Computed values

At the DFT-r2SCAN level, RhCu2Al [F-43m] shows an E_f of -0.4 eV per atom.